DFT results

compound & space group & system & theory & remark & result \\
\hline
bare InP(110) & - & C atom (bonded to H and 2 C) of intact adsorbed acetylacetone (enol), coverage 0.68 per nm² & r2SCAN ΔSCF on r2SCAN+rVV10 geometries & not checked against measurements & initial-state part of the C 1s shift (relative to C bonded to H and 2 C in gaseous Hacac) 1.36 eV \\
clean (10-10)-oriented AlN surface & - & C atom (bonded to 2 C and N) of intact adsorbed aniline, θ = 1.08 nm⁻² & r2SCAN ΔSCF on r2SCAN+rVV10 geometries & not checked against measurements & initial-state part of the C 1s shift (relative to C bonded to N and 2 C in gaseous aniline) 1.75 eV \\
clean (100)-oriented TiN surface & - & C atom (bonded to 2 H, C and Ga) of intact adsorbed GaEt3, θ = 0.86 nm⁻² & r2SCAN ΔSCF on r2SCAN+rVV10 geometries & not checked against measurements & initial-state part of the C 1s shift (relative to C bonded to 2 H, C and Ga in gaseous GaEt3, after adding the adsorbate-free surface's work function) -0.21 eV \\
cubic diamond (carbon) & - & B substitutional adjacent to an O substitutional, charge +1, atom: C with 3 C at 1.51 to 1.52 Å and 1 O at 1.63 Å, 1.6 Å from the defect & r2SCAN ΔSCF & such values missed their lab check & C 1s initial-state CLS vs. defect-free bulk 3.03 eV \\
monoclinic ZrO$_2$(-111) hydroxylated to 4.5 bridged OH groups/nm² & - & C atom (in C2F3O2; bonded to 2 O and C) of reacted CF3COOH (split into C2F3O2 (on Zr) and H (on O)), θ = 0.75 nm⁻² & r2SCAN ΔSCF on r2SCAN+rVV10 geometries & not checked against measurements; other products may be lower & initial-state C 1s CLS vs. C with 2 O and one C as nearest neighbors in CF$_3$COOH vapor -0.53 eV \\
nitrided SiO2 on the polar faces of 4H-SiC & - & C atom (bonded to 4 Si at 1.74 to 1.85 Å; 2.2 Å from the defect's centre; 1.8 Å into the 4H-SiC from the interface at the Si face (0001) of 4H-SiC) at a C dangling bond (backed by three Si, a C adatom over a second-layer C) (charge 0; spin moment 1 μB; 0.4 Å into the amorphous SiO2 from the interface at the Si face (0001) of 4H-SiC) in a stack & PBEsol ΔSCF on HSE06 geometries & atoms' shifts narrowly missed their lab check; one small model of the interface & initial-state (IS) core-level shift ΔE$_{IS}$ of C 1s, with the mean binding energy inside defect-free 4H-SiC taken as zero -0.97 eV; C 1s CLS, final-state part (ref. mean line inside defect-free 4H-SiC) 0.04 eV \\
sapphire (alumina) & - & C on the Al site adjacent to Cl on the O site, charge +2, atom: C with 3 O at 1.29 to 1.30 Å, part of the defect & r2SCAN ΔSCF & such values missed their lab check & C 1s initial-state CLS vs. C_Al (q = +1) 0.12 eV \\
clean Cu(111) & - & C atom (in C8H8O2Ru; bonded to 2 H and 2 C; one of 2 alike) of reacted tricarbonyl(1,3-cyclohexadiene)ruthenium (split into C8H8O2Ru (on Cu) and CO (on Cu)), θ = 1.14 nm⁻² & r2SCAN ΔSCF on r2SCAN+rVV10 geometries & not checked against measurements; other products may be lower & initial-state part of the C 1s shift (relative to C bonded to 2 H and 2 C in gaseous Ru(chd)(CO)3, after adding the adsorbate-free surface's work function) 0.62 eV \\
hydroxylated monoclinic HfO2(-111), with 2.3 terminal OH and 2.3 bridging OH per nm² & - & C atom (bonded to O and Co) of intact adsorbed CoCp(CO)2, coverage 0.76 per nm² & r2SCAN ΔSCF on r2SCAN+rVV10 geometries & not checked against measurements; a bond of the surface opens & initial-state part of the C 1s shift (relative to C bonded to O and Co in gaseous CoCp(CO)2) 0.33 eV \\
H/Ru(0001) (1 ML, fcc hollow) & - & C atom (in C5H9N2, which has no bond to the surface; bonded to H, C and N; one of 2 alike) of reacted 1,3-dimethylimidazol-2-ylidene (turned into C5H9N2 (with H from the slab, with no bond to the surface)), θ = 0.99 nm⁻² & r2SCAN ΔSCF on r2SCAN+rVV10 geometries & not checked against measurements; other products may be lower & initial-state part of the C 1s shift (relative to C bonded to H, C and N in gaseous IMe, after adding the adsorbate-free surface's work function) 3.18 eV \\
clean Si-Co-Si trilayer-terminated CoSi$_2$(111) & - & C atom (bonded to 3 H and C) of intact adsorbed acetic acid, θ = 0.91 nm⁻² & r2SCAN ΔSCF on r2SCAN+rVV10 geometries & not checked against measurements; at best metastable, as a reacted form is lower & carbon 1s binding energy shift excluding final-state relaxation (measured from C with 3 H and one C as bonded neighbours in AcOH vapour, aligned to the vacuum level by adding the adsorbate-free work function) 1.79 eV \\
clean hexagonal La$_2$O$_3$(0001) & - & C atom (in C2H6N; bonded to 3 H and N, and to La of the surface; C-N 1.45 Å, C-surface La 3.11 Å) of the adsorbed product of the step Hf(NMe2)4 → Hf(NMe2)3* + NMe2*, θ = 0.83 nm⁻² & r2SCAN ΔSCF on r2SCAN+rVV10 geometries & not checked against measurements; the product may have lower forms & initial-state (IS) shift of the C 1s core-electron binding energy from that of C attached to 3 H and N in gaseous Hf[N(CH₃)₂]₄ 0.63 eV \\
bare NiSi(010), in the setting Pnma, whose b is the shortest axis & - & C atom (in C6H18N3Si; bonded to 3 H and N; one of 6 alike) of reacted SiH(NMe2)3 (split into C6H18N3Si (on Si) and H (on Ni)), coverage 0.89 per nm² & r2SCAN ΔSCF on r2SCAN+rVV10 geometries & not checked against measurements; the thin slab distorts; the surface is metastable, as it has a lower form; other products may be lower & initial-state part of the C 1s shift (relative to C bonded to 3 H and N in gaseous SiH(NMe2)3, after adding the adsorbate-free surface's work function) 1.73 eV \\
clean Si(100)-p(2×2) with buckled dimers & - & C atom (bonded to O, and to Si of the surface) of intact adsorbed CO, θ = 0.85 nm⁻² & r2SCAN ΔSCF on r2SCAN+rVV10 geometries & not checked against measurements & C 1s BE shift, initial-state part (reference: C bonded to O in gas-phase CO) 1.72 eV \\
hydrogen-passivated Si$_{0.5}$Ge$_{0.5}$(100)-2×1 surface (one H on each dimer atom) & - & C atom (bonded to H, C and N; one of 2 alike) of intact adsorbed 1,3-dimethylimidazol-2-ylidene, θ = 0.82 nm⁻² & r2SCAN ΔSCF on r2SCAN+rVV10 geometries & not checked against measurements; one random arrangement of the alloy; at best metastable, as a reacted form is lower; a bond of the surface opens & initial-state part of the C 1s shift (relative to C bonded to H, C and N in gaseous IMe) 2.37 eV \\
clean cubic TaN(100) in a distorted geometry & - & C atom (bonded to 3 H and C; one of 2 alike) of intact adsorbed iPrOH, θ = 0.65 nm⁻² & r2SCAN ΔSCF on r2SCAN+rVV10 geometries & not checked against measurements; the thin slab distorts; the surface is metastable, as it has a lower form; the slab is probably too thin, so it may be 0.4 eV off & initial-state part of the C 1s shift (relative to C bonded to 3 H and C in gaseous iPrOH, after adding the adsorbate-free surface's work function) 0.77 eV \\
pristine am-InGaZnO$_4$ surface & - & C atom (bonded to O and Co; C-O 1.16 Å, C-Co 1.72 Å) of intact adsorbed dicobalt hexacarbonyl tert-butylacetylene, θ = 0.86 nm⁻² & r2SCAN ΔSCF on r2SCAN+rVV10 geometries & not checked against measurements; one small patch, and a learned potential made the glass & initial-state part of the C 1s shift (relative to C bonded to O and Co in gaseous CCTBA) 1.22 eV \\
4H-SiC & P63mc & vacancy of Si next to interstitial H, 4H polytype, charge -3, on the Si site with 4 C at 1.88 to 1.89 Å, atom: C with 1 H at 1.10 Å and 3 Si at 1.85 to 1.87 Å, 1.1 Å from the defect & r2SCAN ΔSCF & such values missed their lab check & initial-state C 1s binding-energy shift with respect to the corresponding site in the pristine crystal -1.56 eV; final-state term of the C 1s CLS (referenced to the equivalent site in the defect-free bulk) 0.23 eV \\
α-cristobalite SiO$_2$(101) surface with 4.9 single silanol groups per nm² & - & C atom (in C10H23MoN3; bonded to 2 H and N) of the adsorbed product of the step O-Mo(NtBu)2(NMe2)* + O → O-Mo(NtBu)2(NMeCH2)* + OH (earlier: Mo(NtBu)2(NMe2)2 binds at O-H and loses NMe2 as HNMe2), θ = 0.61 nm⁻² & r2SCAN ΔSCF on r2SCAN+rVV10 geometries & not checked against measurements; the product may have lower forms & initial-state part of the C 1s shift (relative to C bonded to 3 H and N in gaseous Mo(NtBu)2(NMe2)2) 2.03 eV \\
Mo(110), with half a layer of O in threefold hollows (2×1) & - & C atom (in CH3AlCl; bonded to 3 H and Al) of reacted AlMe2Cl (split into CH3AlCl (on Mo and O) and CH3 (on Mo)), coverage 0.89 per nm² & r2SCAN ΔSCF on r2SCAN+rVV10 geometries & not checked against measurements; other products may be lower & initial-state part of the C 1s shift (relative to C bonded to 3 H and Al in gaseous AlMe2Cl, after adding the adsorbate-free surface's work function) 0.65 eV \\
β-gallium oxide & - & C on the O site adjacent to N on the O site, charge -1, on the O site with 3 Ga at 1.84 to 1.94 Å, atom: C with 1 N at 1.56 Å and 3 Ga at 1.93 to 1.97 Å, part of the defect & r2SCAN ΔSCF & such values missed their lab check & initial-state component of the C 1s XPS chemical shift, referenced to the carbon interstitial in the +4 charge state -8.40 eV \\
β-Si$_3$N$_4$ (0001) with surface densities of 6.0 nm⁻² for NH$_2$ and 6.0 nm⁻² for NH & - & C atom (bonded to 3 F and C; C-F 1.32 to 1.36 Å, C-C 1.55 Å) of intact adsorbed hexafluoroacetylacetone (enol), θ = 0.67 nm⁻² & r2SCAN ΔSCF on r2SCAN+rVV10 geometries & not checked against measurements; at best metastable, as a reacted form is lower & initial-state part of the C 1s shift (relative to C bonded to 3 F and C in gaseous Hhfac, 1.34, 1.34, 1.34 and 1.52 Å from its heavy neighbours) -2.01 eV \\
clean (110)-oriented GaAs surface & - & C atom (bonded to 2 H, C and S) of intact adsorbed EtSH, θ = 0.74 nm⁻² & r2SCAN ΔSCF on r2SCAN+rVV10 geometries & not checked against measurements & initial-state part of the C 1s shift (relative to C bonded to 2 H, C and S in gaseous EtSH) 1.13 eV \\
clean C54-TiSi$_2$(001) & - & C atom (in C8H21N2Si; bonded to N and 3 C; one of 2 alike) of reacted SiH2(NHtBu)2 (split into C8H21N2Si (on Si and Ti) and H (on Si)), θ = 0.64 nm⁻² & r2SCAN ΔSCF on r2SCAN+rVV10 geometries & not checked against measurements; the thin slab distorts; the surface is metastable, as it has a lower form; other products may be lower & initial-state part of the C 1s shift (relative to C bonded to N and 3 C in gaseous SiH2(NHtBu)2, after adding the adsorbate-free surface's work function) 0.99 eV \\
bare Rh(111) & - & C atom (in C2H5Zn; bonded to 3 H and C) of reacted ZnEt2 (split into C2H5Zn (on Rh) and C2H5 (on Rh)), coverage 1.01 per nm² & r2SCAN ΔSCF on r2SCAN+rVV10 geometries & not checked against measurements; other products may be lower & initial-state part of the C 1s shift (relative to C bonded to 3 H and C in gaseous ZnEt2, after adding the adsorbate-free surface's work function) 0.71 eV \\
clean W(110) & - & C atom (bonded to 3 H and C) of intact adsorbed BuOH, θ = 0.88 nm⁻² & r2SCAN ΔSCF on r2SCAN+rVV10 geometries & not checked against measurements & initial-state part of the C 1s shift (relative to C bonded to 3 H and C in gaseous BuOH, after adding the adsorbate-free surface's work function) 1.22 eV \\